Simulation summary

crystal, space group, system, functional, result
W₂C (ditungsten carbide), "P3̄1m, #162", Au incorporated on the W sublattice, r2SCAN, q_Bader(Au) -0.35 e; local magnetic moment on Au 0 μ_B; relaxation volume 4.4 Å3; closest Au-C contact 2.24 angstrom; closest Au-W contact 2.70 angstrom
MoC (molybdenum monocarbide), "P6̄m2, #187", interstitial Au diffusion, r2SCAN, QTAIM (Bader) net atomic charge of Au at the saddle point -0.48 e; magnetic moment of Au at the transition state 0 μ_B; relaxation volume at the saddle point 24.8 Å3; d_min(Au-C) at the TS 2.07 angstrom; d_min(Au-Mo) at the TS 2.37 angstrom